Simulation summary

[harmonic transition-state theory on rev-vdW-DF2] the reaction Ir(acac)3* → Ir(acac)2* + acac* on Ir(211) precovered with 4.4 Al per nm², 1.82 nm² cell, acac: acetylacetonate (remark: this method missed its lab check on clean surfaces' barriers; DFT didn't follow the whole path; may be too fast, as any rise to the separated fragments isn't counted): log10 of the forward rate coefficient in s⁻¹ at 200 °C = 4.8, log10 of the forward rate coefficient in s⁻¹ at 300 °C = 6.7, log10 of the forward rate coefficient in s⁻¹ at 400 °C = 8.1, log10 of the reaction probability per incident gas molecule at 300 °C = 0.0
[harmonic transition-state theory on RPBE//rev-vdW-DF2] decomposition of surface-bound N2H4 to surface-bound NH2NH and H on Rh(211) with 5.6 coadsorbed Cl atoms per nm², 1.07 nm² cell (remark: the layer rearranges into a higher form than its reference, and a lower one may exist): log10 of the forward rate coefficient in s⁻¹ at 200 °C = 0.6, log10 of the forward rate coefficient in s⁻¹ at 300 °C = 2.8, log10 of the forward rate coefficient in s⁻¹ at 400 °C = 4.4, base-10 logarithm of the per-site reverse rate constant in s⁻¹ at 300 °C and unit coverages = 6.0